Simulation summary

Fe2SeTe (space group P-6m2), (11-20) surface, 5.8 Å film by PBEsol → surface energy 0.85 J/m^2